{"formula": "Sr2Au3Sn6", "sg": "P-62m", "xc": "r2SCAN meta-GGA", "number of electrons in occupied 5d states per Au atom": 9.6, "occupied Au 5d band centre relative to E_F [eV]": -5.43, "number of electrons in occupied 5s states per Sn atom": 1.6, "occupied Sn 5s band centre relative to E_F [eV]": -7.43, "number of electrons in occupied 5p states per Sn atom": 2.8, "occupied Sn 5p band centre relative to E_F [eV]": -3.34}
{"formula": "Na2YSbTe4", "sg": "P2/m", "xc": "r²SCAN+rVV10", "number of electrons in occupied 4d states per Y atom": 1.8, "number of electrons in occupied 5s states per Sb atom": 2.0, "occupied Sb 5s band center relative to the valence band maximum [eV]": -8.46, "number of electrons in occupied 5p states per Sb atom": 2.6, "number of electrons in occupied 5s states per Te atom": 1.8, "occupied Te 5s band center relative to the valence band maximum [eV]": -10.55}